First-principles data

Task: estimate the LAK + Landauer transport result for the asymmetric 27.8° grain boundary (2 -8 7)/(-10 4 1) (Σ13) in fcc Ir (remark: the same calculation in r2SCAN missed its lab check).
Answer: specific resistance 0.573 fΩ m², mean electron reflection probability (incident from the (2 -8 7) grain) 52.7 %, mean electron reflection probability (incident from the (-10 4 1) grain) 53.8 % and Landauer conductance per area 0.9288 ×10¹⁵ S/m²